| Crystal | Space group | Theory | Calculated 1L band gap [eV] | Calculated minimum vertical band gap of the free-standing layer [eV] | Calculated monolayer bandgap with SOC [eV] |
|---|---|---|---|---|---|
| SrBi2Se4 | R-3m, No. 166 | r2SCAN+rVV10 | 1.53 | 1.89 | 0.94 |